{"compound": "Sr4OCl6", "space_group": "No. 186", "system": "point defect Ba_Sr (10-fold site), 1-in-16 replacement", "method": "GGA-PBEsol", "substitution energy [eV]": -0.07}
{"compound": "WMoRhAl5", "space_group": "No. 123", "system": "point defect Cd_Al (next to 6 Al, 2 Mo, 2 Rh and 2 W), 1-in-20 replacement", "method": "optB86b-vdW", "electronic DOS in a window of about ±0.4 eV centered on the Fermi energy [states/eV per atom]": 0.685}
{"compound": "Pt4Pd7Ni", "space_group": "P-3m1", "method": "GGA-PBEsol", "electronic DOS in a window of about ±0.4 eV centered on the Fermi energy [states/eV per atom]": 1.614, "spin polarization near EF [%]": -10.37, "largest atomic spin magnetic moment [μB]": 0.880}
{"compound": "Ba2Se3", "space_group": "No. 2", "method": "HSE", "calculated band gap [eV]": 2.08}
{"compound": "BaPb3Cu4Te8", "space_group": "I4mm", "method": "MACE-MPA-0 (machine-learned potential)", "maximum phonon frequency at Γ (simulation cell) [cm-1]": 157.9}
{"compound": "BaBi3", "space_group": "No. 221", "system": "point defect Sb_Bi, 1-in-24 replacement", "method": "r2SCAN+SOC", "remark": "doubtful", "electronic DOS in a window of about ±0.4 eV centered on the Fermi energy [states/eV per atom]": 0.649}
{"compound": "TaIr", "space_group": "No. 51", "system": "point defect Hf_Ta (site 1 of 2), 1-in-12 replacement", "method": "HSE", "substitution energy [eV]": -0.26}
{"compound": "AcTlSe2", "space_group": "No. 166", "method": "PET-MAD-S 1.6 (machine-learned potential)", "mean atomic volume [A^3/atom]": 34.2}
{"compound": "La3CuN3", "space_group": "No. 123", "system": "neutral point defect Va_La (6-fold site), 28 atoms per supercell, pure elements as reference", "method": "r²SCAN", "energy of formation [eV]": 4.95}
{"compound": "AuCu5Sn3Bi3", "space_group": "No. 156", "method": "AM05", "electronic DOS in a window of about ±0.4 eV centered on the Fermi energy [states/eV per atom]": 0.395}
{"compound": "SrAuBi", "space_group": "No. 194", "system": "neutral point defect Va_Au, 24 atoms per supercell, pure elements as reference", "method": "rMS-RPBEl", "remark": "doubtful", "energy of formation [eV]": 0.72}
{"compound": "MgCdZn6O8", "space_group": "Pm", "system": "N substituting for O (site 5 of 8), 1 in 16", "method": "HSE", "calculated largest energy gap near the Fermi level [eV]": 1.987, "calculated energy separation between the highest filled and lowest empty states [eV]": 0.000}